First-principles data

PET-OMAD-S (machine-learned potential) predicts that In5Te3S2 (space group I4/mmm, #139) has a formation energy of -0.33 eV per atom.
PBE+D3(BJ) predicts that Bi3Te2Se (space group P3m1, #156) has a formation energy of -0.24 eV per atom.
SevenNet-l3i5 (machine-learned potential) predicts that HfWN2 (space group P-3m1, #164) has a formation energy of -0.76 eV per atom.
revPBE gives V3N5 (space group Cmcm, #63) a formation energy of -0.67 eV per atom.
SevenNet-0 (machine-learned potential) predicts that GeSi7 (space group P-43m) has a formation energy of 0.00 eV per atom.
SevenNet-0 (machine-learned potential) predicts that ZnSiN2 (space group P-6m2, #187) (remark: doubtful: it includes the strain energy of another functional's geometry) has a formation energy of 0.27 eV per atom.
PBEsol gives Hf2PtNiGe2 (space group P-4m2, #115) a formation energy of -0.89 eV per atom.
PBEsol gives beta-NiZn (space group Pm-3m) a formation energy of -0.26 eV per atom.
PBEsol predicts that LaYCuS4 (space group I4mm, #107) has a formation energy of -1.55 eV per atom.
PET-OMat-S (machine-learned potential) predicts that Li2BiVS6 (space group R-3, #148) has a formation energy of -0.45 eV per atom.
PBEsol predicts that TaWMoP3 (space group Amm2, #38) has a formation energy of -0.75 eV per atom.
PBE predicts that calcite-type AlBO3 (space group R-3c) has a formation energy of -2.69 eV per atom.
r2SCAN gives Ru2CoSn (space group P4_2/mmc, #131) (remark: doubtful: it includes the strain energy of another functional's geometry) a formation energy of 0.13 eV per atom.
PBEsol predicts that InGa2AlSb4 (space group R3m, #160) has a formation energy of -0.09 eV per atom.
AM05 gives YAgSTe (space group Pmm2, #25) a formation energy of -1.06 eV per atom.
r2SCAN+SOC gives PbSnS2 (space group Imma, #74) (remark: doubtful: it includes the strain energy of another functional's geometry) a formation energy of -0.48 eV per atom.
MACE-MPA-0 (machine-learned potential) gives In5P3As2 (space group I-4m2, #119) a formation energy of -0.24 eV per atom.
PBE predicts that SnSi4CGe4 (space group R3m, #160) (remark: doubtful: it includes the strain energy of another functional's geometry) has a formation energy of 0.36 eV per atom.
r2SCAN gives Zn3Se2Te (space group P6_3mc, #186) a formation energy of -0.72 eV per atom.
LDA predicts that NaCl-type SnAs has a formation energy of -0.06 eV per atom.
PBEsol predicts that CdCoAl4 (space group Pmma, #51) has a formation energy of -0.19 eV per atom.
PET-MAD-S 1.6 (machine-learned potential) gives Sc2Zr2Al3 (space group P6/mmm, #191) a formation energy of -0.43 eV per atom.
PBEsol predicts that Mn3NiC (space group P4/mmm, #123) (remark: doubtful) has a formation energy of 0.02 eV per atom.
SevenNet-l3i5 (machine-learned potential) gives Ni4GePt (space group P-6m2, #187) a formation energy of -0.08 eV per atom.
WC predicts that ZrZn3 (space group Pm-3m, #221) has a formation energy of -0.27 eV per atom.
SevenNet-0 (machine-learned potential) predicts that LiIr6P4 (space group P-6m2, #187) has a formation energy of -0.50 eV per atom.
PBEsol predicts that Li2TiWO6 (space group P4/m) has a formation energy of -2.44 eV per atom.
LDA gives ScHF2 (space group P4/mmm) a formation energy of -2.87 eV per atom.
rev-vdW-DF2 gives W2Mo2Se7Te (space group P3m1, #156) a formation energy of -0.54 eV per atom.
PET-OMat-S (machine-learned potential) predicts that MoNb5N6 (space group P-6m2, #187) has a formation energy of -0.92 eV per atom.
MACE-MPA-0 (machine-learned potential) predicts that pyrochlore Y2Ge2O7 (space group Fd-3m) has a formation energy of -2.76 eV per atom.
r2SCAN predicts that Ir2NiCuAl4 (space group Cmmm, #65) (remark: doubtful: it includes the strain energy of another functional's geometry) has a formation energy of -0.76 eV per atom.